r2SCAN+rVV10 gives the reaction O-H* + Ru(PhEt)(Et-chd) → O-Ru(PhEt)(Et-chd·H)* (Ru(PhEt)(Et-chd) = (1-ethyl-1,4-cyclohexadiene)(ethylbenzene)ruthenium) on β-phase Si₃N₄(0001) covered by 6.0 OH and 6.0 NH per nm² (cell footprint 1.50 nm²) (remark: not checked against measurements; the slab has a lower form) a reaction energy with the products still adsorbed, referenced to the separated reactants of -0.43 eV. optB88-vdW//r2SCAN+rVV10 gives the reaction [C7H5O]* + Hf(NMe2)4 → NMe2* + [C7H5O]Hf(NMe2)3* (Hf(NMe2)4 = tetrakis(dimethylamido)hafnium) at a full inhibitor layer of benzaldehyde (bound by benzaldehyde → C7H5O* + ½ H2; 2.0 per nm²) on bare W(110) (1.48 nm² cell) (remark: not checked against measurements) a reaction energy with the products still adsorbed, referenced to the separated reactants of -1.19 eV. r2SCAN+rVV10//rev-vdW-DF2 gives the reaction star-C4* → CCC* + C* on Rh(111) (star-C4: three bare carbon atoms around a fourth) (remark: not checked against measurements; the slab's lower magnetic state isn't used) a ΔEr (each adsorbed species calculated separately) of -0.89 eV. optB88-vdW//rev-vdW-DF2 gives the elementary step TaI₅* + AlI₂* → TaI₄* + AlI₃* on Al-terminated Al₃Ta(110) (remark: this method puts whole depositions too far uphill) a ΔEr (each adsorbed species calculated separately) of -1.56 eV. optB88-vdW//rev-vdW-DF2 predicts that the reaction HfCl* → Hf* + Cl* on Si-terminated HfSi(210) (axes b < c < a) (remark: this method puts whole depositions too far uphill) has a ΔEr (each adsorbed species calculated separately) of 0.94 eV. rev-vdW-DF2 gives the reaction Ru(dmpd)* → Ru* + dmpd* on Ru(10-11) (dmpd: 2,4-dimethylpentadienyl) (remark: this method puts whole depositions too far uphill) a ΔEr (each adsorbed species calculated separately) of -0.09 eV. rev-vdW-DF2 gives the decomposition of chemisorbed or physisorbed CH₃CCHCCH₃ to surface-bound CH₃CCHCCH₂ and H on Al/Rh-terminated RhAl(110) (remark: not checked against measurements) a ΔEr (each adsorbed species calculated separately) of -0.25 eV. HSE06-D3(BJ)//r2SCAN+rVV10 gives the etch step H(g) → H (on the site's own Si), with the surface's Ge-Si parted (the first reaction of H• near the Si-Si dimer bond of (*Ge)(*Si)(*SiH)SiH; Ge in place of one of the site's Si neighbours) on mono-H-terminated Si(100)-(2×1) (one H bonded to each dimer atom) (simulation cell with a 1.18 nm² cross-section parallel to the surface) (remark: not checked against measurements) an E(product) − E(separated reactants) of -1.04 eV. rev-vdW-DF2 predicts that the reaction CH3C(CH)OH* → CH3C(C)OH* + H* on Cu(111) (remark: not checked against measurements) has a ΔEr (each adsorbed species calculated separately) of 0.24 eV. optB88-vdW//rev-vdW-DF2 gives the reaction MoO2Cl2* → MoOCl2* + O* on Si-terminated Mo5Si3(110) (remark: this method puts whole depositions too far uphill) a ΔEr (each adsorbed species calculated separately) of -1.01 eV. HSE06-D3(BJ)//r2SCAN+rVV10 predicts that the reaction O-H* + AlCl3 → O-AlCl2* + HCl (first ligand exchange) on hydroxylated monoclinic HfO2(-111), with 2.3 terminal OH and 2.3 bridging OH per nm² (calculated in a cell of 1.31 square nanometers) (remark: not checked against measurements) has a reaction energy ΔE at the best site sampled, with reactants and products at infinite separation of -2.31 eV. r2SCAN+rVV10//rev-vdW-DF2 predicts that the elementary step SiIN(CH₃)₂* + * → N(CH₃)₂* + SiI* on Si-terminated NbSi₂(10-12) (remark: not checked against measurements; a pose with a barely broken bond is lower) has a ΔEr (each adsorbed species calculated separately) of -0.43 eV.